Calculations on the isolated neutral I–W diatomic system (spin-polarized (unrestricted), lowest state found) with scalar-relativistic Hartree-Fock (remark: unlike r2SCAN's) yield a net number of unpaired electrons at 1.5 Å of 5 and a net number of unpaired electrons at 1.6 Å of 5.
With scalar-relativistic r2SCAN, we obtain for the isolated neutral P–Te diatomic system (spin-polarized (unrestricted), lowest state found) a net number of unpaired electrons at 0.7 Å of 1, a net number of unpaired electrons at 0.8 Å of 1, a net number of unpaired electrons at 0.9 Å of 1, a net number of unpaired electrons at 1 Å of 1, a net number of unpaired electrons at 1.1 Å of 1 and a net number of unpaired electrons at 1.2 Å of 1.
Calculations on the isolated neutral Ne–La diatomic system (spin-polarized (unrestricted), lowest state found) with scalar-relativistic r2SCAN (remark: spin-contaminated, so the true ground state's may differ) yield a net number of unpaired electrons at 0.8 Å of 1, a net number of unpaired electrons at 0.9 Å of 1, a net number of unpaired electrons at 1 Å of 1, a net number of unpaired electrons at 1.1 Å of 1, a net number of unpaired electrons at 1.2 Å of 1 and a net number of unpaired electrons at 1.3 Å of 1.
Calculations on the isolated neutral Si–Ta diatomic system (spin-polarized (unrestricted), lowest state found) with scalar-relativistic r2SCAN yield a net number of unpaired electrons at 2.2 Å of 3.
Calculations on an isolated pair of neutral C and Cr atoms (lowest electronic state found, spin-unrestricted) with scalar-relativistic r2SCAN yield a net number of unpaired electrons at 0.1 Å of 0.00, a net number of unpaired electrons at 0.125 Å of 0.00, a net number of unpaired electrons at 0.15 Å of 0.00, a net number of unpaired electrons at 0.2 Å of 0.00, a net number of unpaired electrons at 0.25 Å of 0.00 and a net number of unpaired electrons at 0.3 Å of 0.00.
With scalar-relativistic r2SCAN, we obtain for an isolated pair of neutral Zr and Hg atoms (lowest electronic state found, spin-unrestricted) (remark: spin-contaminated, so the true ground state's may differ) a net number of unpaired electrons at 0.45 Å of 2.
Calculations on the isolated neutral La–Ta diatomic system (spin-polarized (unrestricted), lowest state found) with scalar-relativistic CCSD(T) (remark: unlike r2SCAN's) yield a net number of unpaired electrons at 1.5 Å of 2, a net number of unpaired electrons at 1.6 Å of 2 and a net number of unpaired electrons at 1.8 Å of 2.
With scalar-relativistic r2SCAN, we obtain for the isolated neutral Zn–Y diatomic system (spin-polarized (unrestricted), lowest state found) a net number of unpaired electrons at 0.25 Å of 3, a net number of unpaired electrons at 0.3 Å of 1, a net number of unpaired electrons at 0.35 Å of 1, a net number of unpaired electrons at 0.4 Å of 1, a net number of unpaired electrons at 0.45 Å of 1 and a net number of unpaired electrons at 0.5 Å of 1.
Calculations on the isolated neutral F–La diatomic system (spin-polarized (unrestricted), lowest state found) with scalar-relativistic ωB97M-V (remark: unlike r2SCAN's) yield a net number of unpaired electrons at 0.7 Å of 0.00, a net number of unpaired electrons at 1 Å of 0.00 and a net number of unpaired electrons at 1.1 Å of 0.00.
With scalar-relativistic LDA, we obtain for the isolated neutral Ge–Sb diatomic system (spin-polarized (unrestricted), lowest state found) (remark: unlike r2SCAN's) a net number of unpaired electrons at 0.5 Å of 1.
Calculations on an isolated pair of neutral S and Sn atoms (lowest electronic state found, spin-unrestricted) with scalar-relativistic Hartree-Fock (remark: unlike r2SCAN's) yield a net number of unpaired electrons at 0.4 Å of 4.
With scalar-relativistic r2SCAN, we obtain for the isolated neutral Rb–Bi diatomic system (spin-polarized (unrestricted), lowest state found) a net number of unpaired electrons at 0.9 Å of 0.00, a net number of unpaired electrons at 1 Å of 0.00, a net number of unpaired electrons at 1.1 Å of 0.00, a net number of unpaired electrons at 1.2 Å of 0.00, a net number of unpaired electrons at 1.3 Å of 0.00 and a net number of unpaired electrons at 1.4 Å of 0.00.
With scalar-relativistic r2SCAN, we obtain for the isolated neutral Ar–Ni diatomic system (spin-polarized (unrestricted), lowest state found) a net number of unpaired electrons at 0.2 Å of 2, a net number of unpaired electrons at 0.25 Å of 2, a net number of unpaired electrons at 0.3 Å of 2, a net number of unpaired electrons at 0.35 Å of 2, a net number of unpaired electrons at 0.4 Å of 2 and a net number of unpaired electrons at 0.45 Å of 2.
With scalar-relativistic CCSD(T), we obtain for the isolated neutral S–V diatomic system (spin-polarized (unrestricted), lowest state found) (remark: unlike r2SCAN's) a net number of unpaired electrons at 0.2 Å of 1, a net number of unpaired electrons at 1.3 Å of 1, a net number of unpaired electrons at 1.4 Å of 1 and a net number of unpaired electrons at 1.5 Å of 1.
With scalar-relativistic r2SCAN, we obtain for the isolated neutral Cs–W diatomic system (spin-polarized (unrestricted), lowest state found) a net number of unpaired electrons at 1.5 Å of 3, a net number of unpaired electrons at 1.6 Å of 3, a net number of unpaired electrons at 1.8 Å of 3, a net number of unpaired electrons at 2 Å of 5, a net number of unpaired electrons at 2.2 Å of 5 and a net number of unpaired electrons at 2.4 Å of 5.
With scalar-relativistic CCSD(T), we obtain for the isolated neutral Si–Hf diatomic system (spin-polarized (unrestricted), lowest state found) (remark: unlike r2SCAN's) a net number of unpaired electrons at 1.3 Å of 0.00.